When an In atom (bonded to 4 O; 3.60 Å from the defect) at an O vacancy holding two H (charge 0; as two H on metals; the missing O was bonded to 2 Ga and 1 Zn; nearest metals Zn at 1.8 Å, Ga at 2.0 Å, Ga at 2.2 Å, In at 3.6 Å and Zn at 3.7 Å) in amorphous InGaZnO<sub>4</sub> cooled from the melt at 270 K/ps is calculated with DFT (r2SCAN) (remark: such values missed their lab check, which had only other elements; a learned potential made the glass; includes a lasting rearrangement of the glass), the C_Q(¹¹⁵In) is 177 MHz and the asymmetry η<sub>Q</sub> of the quadrupole coupling tensor is 0.34.

When an N atom (in CH4Cl2HfN; bonded to H, C and Hf; accepting an H bond from O) of the adsorbed product of the step O-HfCl3* + MeNH2 → O-HfCl2(NHMe)* + HCl (earlier: HfCl4 binds at O-H and loses Cl as HCl) on (101) face of alpha-cristobalite SiO<sub>2</sub> carrying 4.9 hydroxyls per square nanometre as single silanols (0.61 nm⁻² coverage) is calculated with PBEsol ΔSCF on r2SCAN+rVV10 geometries (remark: its lab check passed, but had no case like this; the product may have lower forms), the N 1s binding energy (referenced to the vacuum level of the adsorbate-free surface, calibrated to one measured line) is 403.88 eV.